DFT results

## otherwise clean Si(001) 2×1 surface with one C atom in the nearest equivalent outermost-layer site not bonded to the site, reaction SiH3* → SiH2* + H* (decomposition of an adsorbed fragment; the group's H moves to a surface Si atom that is three or more bonds from its site) at the two atoms of one dimer (Si-SiH3 and Si-H), 2.36 nm² supercell
RPBE//r2SCAN+rVV10 results
remark: not checked against measurements; a bare dimer is flat rather than buckled in some state
energy change of the reaction: 0.75 eV
reaction energy for forming the product at the most favorable site found: -0.61 eV

## amorphous As2Se3, reaction As-As + HF → As-F + H-As of one molecule with one As-As bond, mean over 3 typical bonds
r2SCAN on r2SCAN+rVV10 geometries results
remark: the same calculation in r2SCAN+rVV10 missed its lab check on reaction energies; a learned potential made the glass
E(product) − E(empty glass) − E(free molecule): 0.72 eV

## reaction Mo(CH3NCH2)* → Mo* + CH3NCH2* on Si-terminated Mo5Si3(110)
r2SCAN+rVV10//rev-vdW-DF2 results
remark: this method puts whole depositions too far uphill
energy change of the surface reaction, each species adsorbed on its own: -0.03 eV

## SiFI3(ads) → SiFI2(ads) + I(ads) on C54-TiSi2(131) (Si/Ti termination, a < b < c)
r2SCAN+rVV10//rev-vdW-DF2 results
remark: not checked against measurements; an adsorbate has partly split; close to its periodic image, so may depend on the cell's size
energy change of the surface reaction, each species adsorbed on its own: -1.42 eV

## dissociation of adsorbed AlH(CH3)2 into adsorbed AlH(CH3) and CH3 on Al-terminated Al3Ta(110) with 5.7 preadsorbed I atoms per nm², supercell area of 1.4 nm²
optB88-vdW//rev-vdW-DF2 results
remark: this method puts whole depositions too far uphill; an adsorbed state may be short-lived; the layer rearranges into a higher form than its reference, and a lower one may exist
energy change of the surface reaction, each species adsorbed on its own: 0.40 eV

## Al(CH3)2* → Al(CH3)* + CH3* on the Al/Cu-terminated θ-CuAl2(101) surface
optB88-vdW//rev-vdW-DF2 results
remark: this method puts whole depositions too far uphill
energy change of the surface reaction, each species adsorbed on its own: 0.03 eV

## the reaction SiH4* + F* → SiH3* + HF* on Mo(321) precovered with 10.8 F per nm², 1.11 nm² cell
RPBE//rev-vdW-DF2 results
remark: not checked against measurements; the layer rearranges into a higher form than its reference, and a lower one may exist; an adsorbed state may be short-lived; it may split as it lands
energy change of the surface reaction, each species adsorbed on its own: 0.12 eV

## elementary step CHCCH(CH)O* + * → CHCHO* + CHC* on Rh(100)
optB88-vdW//rev-vdW-DF2 results
remark: not checked against measurements
energy change of the surface reaction, each species adsorbed on its own: -0.88 eV

## amorphous InGaZnO4, reaction Ga-O + CH3OH → Ga-OCH3 + H-O of one molecule with one Ga-O bond, mean over 3 typical bonds
r2SCAN+rVV10 results
remark: this method missed its lab check on reaction energies; a learned potential made the glass; the search is unsure in glasses with a metal; many such bonds gave no path; at some sites the attacked bond doesn't fully break; at some sites it includes a lasting rearrangement of the glass
E(product) − E(empty glass) − E(free molecule): 1.68 eV

## a-LaAlO3, reaction Al-O + H2 → Al-H + H-O of one molecule with one Al-O bond, one representative site: d(Al–O) = 1.78 Å, attacked Al neighbors 4 O, leaving O neighbors 2 Al + 1 La, ∠Al–O–X = 114°, 122° from this bond
rev-vdW-DF2 on r2SCAN+rVV10 geometries results
remark: the same calculation in r2SCAN+rVV10 missed its lab check on reaction energies; a learned potential made the glass; other bonds change too; the search is unsure in glasses with a metal
E(product) − E(empty glass) − E(free molecule): 1.73 eV

## cleavage of hydrogen from surface-bound N(CH3)2, with CH3NCH2 and H both staying adsorbed, on Ni2Al3(10-11) terminated by aluminum
r2SCAN+rVV10//rev-vdW-DF2 results
remark: not checked against measurements
energy change of the surface reaction, each species adsorbed on its own: -0.17 eV

## dissociation step *Co(CO)3(NO) → *Co(CO)2(NO) + *CO on the (110) facet of CoSi2 terminated by both Co and Si
RPBE//rev-vdW-DF2 results
remark: this method puts whole depositions too far uphill; a bond is so stretched that an adsorbate may be little more than its pieces; a ligand is bound by another atom than usual
energy change of the surface reaction, each species adsorbed on its own: -0.70 eV